Computed values

cubic hafnium oxide (space group Fm-3m) | PBEsol (remark: doubtful: it includes the strain energy of another functional's geometry) | structural energy difference relative to the Pca21 form: 52.06 meV/atom